First-principles data

hydroxylated (101) face of α-cristobalite SiO₂ with 4.9 OH nm⁻² present as single silanols, band of the symmetric N-C stretch of CH3 bonded to N (3 modes per cell) at the reacting site after the step Hf-O-H* + Hf(NMe2)4 → Hf-O-Hf(NMe2)3* + HNMe2 (earlier: HfCl4 binds at O-H and loses Cl as HCl, then H2O replaces the grafted group's Cl with OH, releasing HCl (three times)), 1.6 nm² cell; rev-vdW-DF2 (remark: such values missed their lab check in r2SCAN+rVV10; the product may have lower forms); intensity-weighted centroid of the harmonic frequencies 954 cm^-1